Formula  Symmetry  Case  Method  Remark  Result
Ag2Y2Se3S  Cm, No. 8  pressurized to 8 GPa  PBEsol  without LO-TO splitting  top optical phonon 309 cm⁻¹
Ga2CdTi  P4/mmm, No. 123  -  MS-PBEl  -  volume 16.7 Å³ per atom